r2SCAN+rVV10 gives rhombohedral AtBa₂N (No. 166) an energy spacing of the two uppermost valence bands of 0.25 eV.

HSE06 gives monoclinic F₁₂K₂MgV₃ (No. 12) a theoretical single-spin-channel band gap of 7.99 eV.